theta-Al2O3, interstitial N (N_i), in the most stable geometry along its diffusion pathway
functional: HSE06 hybrid DFT
remark: not checked against measurements
charge-state -1 relaxation volume, Fermi level pinned to the valence band edge: 8.5 Å3
ΔV_rel (q = -1, EF = EC): 1.2 Å3

cubic In2O3, Mo–Zn complex (Mo_In–Zn_In), ground-state configuration in each charge state
functional: DD-r²SCAN
remark: not checked against measurements
charge-state +2 relaxation volume, Fermi level pinned to the valence band edge: -4.4 Å3
ΔV_rel (q = +2, EF = EC): 7.0 Å3
min. slope of formation energy vs. (001) biaxial tensile strain across orientational variants of the defect, q = +2, EF = VBM: 18 meV/%
maximum dE_f/dε over defect orientations for biaxial tensile strain in the (001) plane, q = +2, EF at the VBM: 76 meV/%
minimum ∂E_form/∂ε over orientations, uniaxial tension along [110] with lateral relaxation, charge state +2, Fermi level at Ev: -13 meV/%
maximum strain derivative of the defect formation energy over orientations, uniaxial tension along [110], charge state +2, Fermi level at the VBM: 34 meV/%

alpha-quartz SiO2, Mg–Li complex (Mg_Si–Li_i), ground-state configuration in each charge state
functional: DD-r²SCAN
remark: not checked against measurements
defect relaxation volume for q = 0: 23.7 Å3

wurtzite GaN (P63mc), Mn on Ga's site next to Sn on Ga's site, in its lowest form at each charge
functional: HSE06 hybrid DFT
remark: the pair may not be bound; not checked against measurements
charge-state +2 relaxation volume, Fermi level pinned to the valence band edge: 7.2 Å3
ΔV_rel (q = +2, EF = EC): 19.4 Å3
linear strain dependence of the formation energy under in-plane biaxial tension on (001), defect charge +2, Fermi level pinned at the valence band edge: -213 meV/%
minimum ∂E_form/∂ε over orientations, uniaxial tension along [100] with lateral relaxation, charge state +2, Fermi level at Ev: -99 meV/%
maximum strain derivative of the defect formation energy over orientations, uniaxial tension along [100], charge state +2, Fermi level at the VBM: -46 meV/%

monoclinic HfO2 (P21/c), In on Hf's site next to Mg on Hf's site, in its lowest form at each charge
functional: HSE06 hybrid DFT
remark: the pair may not be bound; not checked against measurements
charge-state -3 relaxation volume, Fermi level pinned to the valence band edge: 6.1 Å3
ΔV_rel (q = -3, EF = EC): 6.0 Å3
linear strain dependence of the formation energy under in-plane biaxial tension on (001), defect charge -3, Fermi level pinned at the valence band edge: -154 meV/%
formation energy change per unit tensile strain under [100] uniaxial stress, q = -3, EF at the valence band maximum: -146 meV/%

HfSiO4 (I41/amd), La on Hf's site next to Ti on Hf's site, in its lowest form at each charge
functional: DD-r²SCAN
remark: not checked against measurements
charge-state -1 relaxation volume, Fermi level pinned to the valence band edge: 11.4 Å3
ΔV_rel (q = -1, EF = EC): 7.5 Å3
linear strain dependence of the formation energy under in-plane biaxial tension on (001), defect charge -1, Fermi level pinned at the valence band edge: -213 meV/%
minimum ∂E_form/∂ε over orientations, uniaxial tension along [100] with lateral relaxation, charge state -1, Fermi level at Ev: -103 meV/%
maximum strain derivative of the defect formation energy over orientations, uniaxial tension along [100], charge state -1, Fermi level at the VBM: -100 meV/%

GaAs, Ga on the As site (Ga_As), ground-state configuration in each charge state
functional: HSE06 hybrid DFT
remark: the spin is unsure
defect relaxation volume for q = 0: 9.0 Å3
slope of the defect formation energy versus biaxial strain in the (001) plane (tensile positive) for charge state 0: -47 meV/%
strain derivative of the defect formation energy for uniaxial stress along [110] (tensile strain positive), charge state 0, minimum over defect orientations: -50 meV/%
strain sensitivity of the defect formation energy under [110] uniaxial tensile stress, signed maximum over orientations (q = 0): 4 meV/%

rutile SnO2, Nb substituting for Sn (Nb_Sn), ground-state configuration in each charge state
functional: r2SCAN meta-GGA
remark: not checked against measurements
charge-state +1 relaxation volume, Fermi level pinned to the valence band edge: -2.3 Å3
ΔV_rel (q = +1, EF = EC): 6.3 Å3
linear strain dependence of the formation energy under in-plane biaxial tension on (001), defect charge +1, Fermi level pinned at the valence band edge: 29 meV/%
formation energy change per unit tensile strain under [100] uniaxial stress, q = +1, EF at the valence band maximum: 6 meV/%

IrSi (Pnma, No. 62), interstitial F (F_i), additional low-lying site, F in 1-fold Si coordination, offset by 1.07 Å from the nearest unrelaxed Si position
functional: r2SCAN meta-GGA
remark: rough, from a coarse k-mesh
trace of the relaxation volume tensor: 14.2 Å3

4H-SiC, Be–O complex (Be_Si–O_i), ground-state configuration in each charge state
functional: HSE06 hybrid DFT
remark: not checked against measurements
defect relaxation volume for q = 0: 4.7 Å3
slope of the defect formation energy versus biaxial strain in the (001) plane (tensile positive) for charge state 0: -70 meV/%
strain derivative of the defect formation energy for uniaxial stress along [100] (tensile strain positive), charge state 0, minimum over defect orientations: -105 meV/%
strain sensitivity of the defect formation energy under [100] uniaxial tensile stress, signed maximum over orientations (q = 0): 127 meV/%

cubic Y2O3 (Ia-3), interstitial Cl, in the lowest form on its migration path
functional: DFT (PBEsol)
remark: a rival form or path lies close; not checked against measurements
charge-state +1 relaxation volume, Fermi level pinned to the valence band edge: 18.7 Å3
ΔV_rel (q = +1, EF = EC): 22.8 Å3

zinc-blende ZnSe (F-43m), Ge on Zn's site, in its lowest form at each charge
functional: r2SCAN meta-GGA
remark: not checked against measurements
charge-state +2 relaxation volume, Fermi level pinned to the valence band edge: 12.4 Å3
ΔV_rel (q = +2, EF = EC): 33.4 Å3
linear strain dependence of the formation energy under in-plane biaxial tension on (001), defect charge +2, Fermi level pinned at the valence band edge: -42 meV/%
formation energy change per unit tensile strain under [110] uniaxial stress, q = +2, EF at the valence band maximum: -21 meV/%

BN (F-43m), interstitial Al, in the lowest form on its migration path
functional: DFT (PBEsol)
remark: not checked against measurements
charge-state +3 relaxation volume, Fermi level pinned to the valence band edge: 16.3 Å3
ΔV_rel (q = +3, EF = EC): 17.6 Å3

cubic Sc2O3, F–vacancy complex (F_O–V_O), in the most stable geometry along its diffusion pathway
functional: r2SCAN meta-GGA
remark: the pair may not be bound; a rival form or path lies close; not checked against measurements
charge-state +3 relaxation volume, Fermi level pinned to the valence band edge: 5.2 Å3
ΔV_rel (q = +3, EF = EC): 9.1 Å3

bcc Fe (Im-3m, No. 229), substitutional Cr atom (Cr_Fe)
functional: RPBE
remark: this method missed its lab check
trace of the relaxation volume tensor: 3.3 Å3
dE_f/dε for biaxial strain in the (110) plane, tension positive: -41 meV/%
formation energy change per unit tensile strain under [100] uniaxial stress: -11 meV/%

zircon (ZrSiO4), La–vacancy complex (La_Zr–V_O), ground-state configuration in each charge state
functional: DD-r²SCAN
remark: not checked against measurements
charge-state +1 relaxation volume, Fermi level pinned to the valence band edge: 13.5 Å3
ΔV_rel (q = +1, EF = EC): 17.8 Å3
linear strain dependence of the formation energy under in-plane biaxial tension on (001), defect charge +1, Fermi level pinned at the valence band edge: -191 meV/%
minimum ∂E_form/∂ε over orientations, uniaxial tension along [100] with lateral relaxation, charge state +1, Fermi level at Ev: -104 meV/%
maximum strain derivative of the defect formation energy over orientations, uniaxial tension along [100], charge state +1, Fermi level at the VBM: -78 meV/%

hexagonal La2O3 (P-3m1), Hf on La's site next to Hf on La's site, in its lowest form at each charge
functional: HSE06 hybrid DFT
remark: not checked against measurements
defect relaxation volume for q = 0: -3.1 Å3
slope of the defect formation energy versus biaxial strain in the (001) plane (tensile positive) for charge state 0: 183 meV/%
strain derivative of the defect formation energy for uniaxial stress along [100] (tensile strain positive), charge state 0, minimum over defect orientations: -56 meV/%
strain sensitivity of the defect formation energy under [100] uniaxial tensile stress, signed maximum over orientations (q = 0): 77 meV/%

C (Fd-3m), Al on C's site next to interstitial C, in its lowest form at each charge
functional: DD-r²SCAN
charge-state -2 relaxation volume, Fermi level pinned to the valence band edge: 20.6 Å3
ΔV_rel (q = -2, EF = EC): 18.9 Å3
min. slope of formation energy vs. (001) biaxial tensile strain across orientational variants of the defect, q = -2, EF = VBM: -1305 meV/%
maximum dE_f/dε over defect orientations for biaxial tensile strain in the (001) plane, q = -2, EF at the VBM: -622 meV/%
minimum ∂E_form/∂ε over orientations, uniaxial tension along [110] with lateral relaxation, charge state -2, Fermi level at Ev: -721 meV/%
maximum strain derivative of the defect formation energy over orientations, uniaxial tension along [110], charge state -2, Fermi level at the VBM: -253 meV/%

rhombohedral perovskite LaAlO3, N–vacancy complex (N_O–V_O), ground-state configuration in each charge state
functional: DD-r²SCAN
remark: rough, as the host's stress is far from linear; not checked against measurements
charge-state -1 relaxation volume, Fermi level pinned to the valence band edge: 1.5 Å3
ΔV_rel (q = -1, EF = EC): 2.9 Å3
linear strain dependence of the formation energy under in-plane biaxial tension on (001), defect charge -1, Fermi level pinned at the valence band edge: -4 meV/%
minimum ∂E_form/∂ε over orientations, uniaxial tension along [100] with lateral relaxation, charge state -1, Fermi level at Ev: -73 meV/%
maximum strain derivative of the defect formation energy over orientations, uniaxial tension along [100], charge state -1, Fermi level at the VBM: 44 meV/%

InP, N–vacancy complex (N_P–V_P), ground-state configuration in each charge state
functional: DD-r²SCAN
charge-state +1 relaxation volume, Fermi level pinned to the valence band edge: -32.2 Å3
ΔV_rel (q = +1, EF = EC): -18.2 Å3
min. slope of formation energy vs. (001) biaxial tensile strain across orientational variants of the defect, q = +1, EF = VBM: 77 meV/%
maximum dE_f/dε over defect orientations for biaxial tensile strain in the (001) plane, q = +1, EF at the VBM: 181 meV/%
minimum ∂E_form/∂ε over orientations, uniaxial tension along [110] with lateral relaxation, charge state +1, Fermi level at Ev: 15 meV/%
maximum strain derivative of the defect formation energy over orientations, uniaxial tension along [110], charge state +1, Fermi level at the VBM: 131 meV/%

GaP, Mg–S complex (Mg_Ga–S_P), ground-state configuration in each charge state
functional: DD-r²SCAN
remark: not checked against measurements
defect relaxation volume for q = 0: 7.0 Å3
slope of the defect formation energy versus biaxial strain in the (001) plane (tensile positive) for charge state 0: -46 meV/%
strain derivative of the defect formation energy for uniaxial stress along [110] (tensile strain positive), charge state 0, minimum over defect orientations: -25 meV/%
strain sensitivity of the defect formation energy under [110] uniaxial tensile stress, signed maximum over orientations (q = 0): -20 meV/%

TaN (P-62m), S trapped at a vacancy of N, S next to 5 Ta and 2 N
functional: r2SCAN meta-GGA
remark: rough, from a coarse k-mesh
trace of the relaxation volume tensor: 10.8 Å3

diamond-cubic Ge (Fd-3m), C on Ge's site next to a vacancy of Ge, in its lowest form at each charge
functional: HSE06 hybrid DFT
charge-state -2 relaxation volume, Fermi level pinned to the valence band edge: -32.0 Å3
ΔV_rel (q = -2, EF = EC): -48.3 Å3
min. slope of formation energy vs. (001) biaxial tensile strain across orientational variants of the defect, q = -2, EF = VBM: 166 meV/%
maximum dE_f/dε over defect orientations for biaxial tensile strain in the (001) plane, q = -2, EF at the VBM: 234 meV/%
minimum ∂E_form/∂ε over orientations, uniaxial tension along [110] with lateral relaxation, charge state -2, Fermi level at Ev: 46 meV/%
maximum strain derivative of the defect formation energy over orientations, uniaxial tension along [110], charge state -2, Fermi level at the VBM: 183 meV/%

AlN, Y–N complex (Y_Al–N_i), ground-state configuration in each charge state
functional: r2SCAN meta-GGA
remark: not checked against measurements
charge-state +1 relaxation volume, Fermi level pinned to the valence band edge: 22.7 Å3
ΔV_rel (q = +1, EF = EC): 29.5 Å3
linear strain dependence of the formation energy under in-plane biaxial tension on (001), defect charge +1, Fermi level pinned at the valence band edge: -511 meV/%
minimum ∂E_form/∂ε over orientations, uniaxial tension along [100] with lateral relaxation, charge state +1, Fermi level at Ev: -229 meV/%
maximum strain derivative of the defect formation energy over orientations, uniaxial tension along [100], charge state +1, Fermi level at the VBM: -159 meV/%

zinc-blende AlAs (F-43m), Zn on Al's site next to a vacancy of Al, in the lowest form on its migration path
functional: HSE06 hybrid DFT
remark: the pair may not be bound; a rival form or path lies close; not checked against measurements
charge-state -4 relaxation volume, Fermi level pinned to the valence band edge: -6.2 Å3
ΔV_rel (q = -4, EF = EC): 7.5 Å3

HfZrO4 (Pc), Y on Hf's site next to Y on Zr's site, an ordered alloy, in its lowest form at each charge
functional: r2SCAN meta-GGA
remark: not checked against measurements
defect relaxation volume for q = 0: 17.9 Å3
slope of the defect formation energy versus biaxial strain in the (001) plane (tensile positive) for charge state 0: -261 meV/%
∂E_form/∂ε for [100] uniaxial loading with free lateral relaxation, tensile strain positive, charge 0: -14 meV/%

GaSb, vacancy–H complex (V_Sb–H_i), ground-state configuration in each charge state
functional: r2SCAN meta-GGA
remark: not checked against measurements
defect relaxation volume for q = 0: -17.1 Å3
(dE_f/dε_∥)_min over orientations, (001) biaxial strain, tension positive, q = 0: 19 meV/%
maximum dE_f/dε over defect orientations for biaxial tensile strain in the (001) plane, charge state 0: 158 meV/%
strain derivative of the defect formation energy for uniaxial stress along [110] (tensile strain positive), charge state 0, minimum over defect orientations: -7 meV/%
strain sensitivity of the defect formation energy under [110] uniaxial tensile stress, signed maximum over orientations (q = 0): 141 meV/%

Si, Au–Li complex (Au_Si–Li_i), ground-state configuration in each charge state
functional: HSE06 hybrid DFT
charge-state -1 relaxation volume, Fermi level pinned to the valence band edge: 8.6 Å3
ΔV_rel (q = -1, EF = EC): 11.5 Å3
min. slope of formation energy vs. (001) biaxial tensile strain across orientational variants of the defect, q = -1, EF = VBM: -77 meV/%
maximum dE_f/dε over defect orientations for biaxial tensile strain in the (001) plane, q = -1, EF at the VBM: -61 meV/%
minimum ∂E_form/∂ε over orientations, uniaxial tension along [110] with lateral relaxation, charge state -1, Fermi level at Ev: -62 meV/%
maximum strain derivative of the defect formation energy over orientations, uniaxial tension along [110], charge state -1, Fermi level at the VBM: 5 meV/%

Si2N2O (Cmc21, No. 36), interstitial vanadium, in the most stable geometry along its diffusion pathway
functional: HSE06 hybrid DFT
remark: a rival form or path lies close; not checked against measurements
charge-state +2 relaxation volume, Fermi level pinned to the valence band edge: -7.9 Å3
ΔV_rel (q = +2, EF = EC): 10.7 Å3